Simulation summary

We ran HSE06 on barium molybdenum oxide (Ba$_{3}$MoO$_{6}$) (space group C2/m, monoclinic) (+1.5% biaxial strain in the (001) plane) and found that its calculated minimum direct band gap is 3.727 eV, its strain energy is 2.505 meV per atom and its mean in-plane stress (negative in compression) is 1.585 GPa.
When double perovskite cesium sodium indium chloride is calculated with PBEsol, the frequency of the lowest Γ-point optical mode (negative values denote imaginary frequencies) is 22.92 cm-1.
We ran r2SCAN+D3(BJ) on InGa$_{3}$Te$_{2}$Se$_{2}$ (space group R3m, rhombohedral) (+0.5% biaxial strain in the (0001) plane) and found that its frequency of the lowest Γ-point optical mode (negative values denote imaginary frequencies) is 18.22 cm-1.
When Cd3N2 (space group P63/mmc) is calculated with r2SCAN, the volume per atom is 16.3 Å3/atom.
When CaMnBr$_{5}$Cl (space group P1, triclinic) is calculated with r2SCAN+rVV10, the mean nearest-neighbor distance d$_{NN}$(Br) is 2.459 Å.
In experiments on Ga0.25Al0.75As (alloy, F-43m), the band gap is 2.0 eV (300 K, indirect, Schottky barrier photoresponse). When gallium aluminum arsenide (GaAl$_{3}$As$_{4}$) (space group R3m, rhombohedral) is calculated with SCAN0, the calculated energy band gap is 2.85 eV.
When NbNiPt (space group C2/c) is calculated with r2SCAN, the volume per atom is 14.4 Å3/atom.
We ran HSE06 on strontium peroxide (space group Pna2$_{1}$, orthorhombic) (on the lattice of CaO2) and found that its maximum zone-centre vibrational frequency of the computational cell is 1058 cm-1.
We ran HSE06 on NbRh intermetallic (space group P4/mmm, tetragonal) (+3.6% shear strain between [100] and [001]) and found that its electronic density of states near the Fermi level (within about 0.2 eV) is 0.681 states/eV per atom, its average Fermi velocity is 7.192 10⁵ m/s, its strain energy is 7.588 meV per atom and its σ$_{shear}$ is 4.258 GPa.
When Mo6PtCu (space group Pm-3) is calculated with r2SCAN, the electron-phonon mass enhancement parameter λ is 0.577 and the 300 K electron mean free path is 3.400 nm.
When Au$_{2}$AgSn intermetallic (space group P4/mmm, tetragonal) is calculated with vdW-DF3-opt2, the volume per atom is 19.2 Å3/atom.
We ran PBEsol on CrFe$_{4}$Pd intermetallic (space group F$\bar{4}$3m, cubic) (remark: doubtful; without LO-TO splitting) and found that its top zone-centre optical mode is 374 cm-1.
We ran MACE-MPA-0 (machine-learned potential) on ruthenium palladium nickel silicide (RuPdNi$_{2}$Si$_{2}$) (space group P4mm, tetragonal) and found that its single-crystal elastic constant C44 is 92.14 GPa and its polycrystalline Poisson's ratio ν (Hill average) is 0.339.
We ran PBEsol on Na$_{3}$TeF (space group Pm$\bar{3}$m, cubic) (+1.2% uniaxial strain along [111]) and found that its ε(0) is 10.8.
When zirconium titanium nitride (ZrTi$_{3}$N$_{4}$) (space group Pmmm, orthorhombic) is calculated with HSE06 (remark: doubtful: it includes the strain energy of another functional's geometry), the enthalpy of formation is -1.79 eV atom⁻¹.
We ran HSE06 on scandium titanium oxide (Sc$_{2}$TiO) (space group Cmmm, orthorhombic) and found that its electronic density of states near the Fermi level (within about 0.2 eV) is 0.504 states/eV per atom and its average Fermi velocity is 4.016 10⁵ m/s.
When AuMg3Zn2 (space group Amm2) is calculated with LDA, the enthalpy of formation is -0.24 eV atom⁻¹.
We ran optB88-vdW on MgZn$_{3}$S$_{3}$Se (space group Amm2, orthorhombic) and found that its calculated energy band gap is 1.77 eV.
We ran rVV10 on La$_{4}$TeSe$_{3}$Cl$_{4}$ (space group Fmm2, orthorhombic) (remark: doubtful) and found that its hole eff. mass (directional harmonic avg.) is 0.662 m0.
When tin magnesium selenide (SnMgSe$_{2}$) (space group P6$_{3}$mc, hexagonal) (+1.6% uniaxial strain along [1-100], other dimensions held) is calculated with r2SCAN+rVV10 (remark: without LO-TO splitting), the top zone-centre optical mode is 298 cm-1.
We ran PET-MAD-S 1.6 (machine-learned potential) on CsRbK$_{4}$Te$_{2}$H$_{2}$ (space group I4/mmm, tetragonal) (-3% uniaxial strain along [110]) and found that its volume per atom is 32.4 Å3/atom.
When Pb5SSe3Te (space group R3m) is calculated with AM05 (remark: doubtful: it includes the strain energy of another functional's geometry), the enthalpy of formation is -0.49 eV atom⁻¹.
We ran PBEsol on tantalum nickel arsenide (TaNiAs) (space group P$\bar{6}$2m, hexagonal) and found that its frequency of the lowest Γ-point optical mode (negative values denote imaginary frequencies) is 84.69 cm-1, its basal-plane ρ$_{e}$-ph at 300 K is 68.51 uOhm cm, its phonon-limited resistivity along the c axis at 300 K is 39.02 uOhm cm, its electron-phonon mass enhancement parameter λ is 0.521 and its 300 K electron mean free path is 3.492 nm.
We ran SevenNet-l3i5 (machine-learned potential) on RhNiAl2 (space group Pmma) and found that its frequency of the lowest Γ-point optical mode (negative values denote imaginary frequencies) is 62.63 cm-1.
When scandium aluminum nitride (ScAl$_{2}$N$_{3}$) (space group Imm2, orthorhombic) is calculated with PBEsol, the ε(0) is 10.5.
We ran DD-PBE0 on InGa3Al4N8 (space group P3m1) and found that its calculated energy band gap is 2.87 eV.
We ran r2SCAN+D3(BJ) on AuPS$_{2}$ (space group Cm, monoclinic) (+1.6% uniaxial strain along [001]) (remark: without LO-TO splitting) and found that its top zone-centre optical mode is 676 cm-1.
When PtTiGa (space group P63/mmc) is calculated with PBEsol, the electronic density of states near the Fermi level (within about 0.2 eV) is 1.020 states/eV per atom.
When TiSnO4 (space group I-4m2) is calculated with r2SCAN+D3(BJ)-ATM (remark: without LO-TO splitting), the top zone-centre optical mode is 787 cm-1.
When molybdenum niobium nitride (MoNb$_{2}$N$_{3}$) (space group P6$_{3}$/mmc, hexagonal) is calculated with vdW-DF3-opt2, the volume per atom is 10.4 Å3/atom.
We ran PBEsol on Ag2ZnSiTe4 (space group I-42m) and found that its bulk elastic modulus is 50 GPa.
When magnesium indium oxide (Mg$_{3}$In$_{2}$O$_{6}$) (space group R3m, rhombohedral) is calculated with PBEsol+D3, the volume per atom is 12.9 Å3/atom.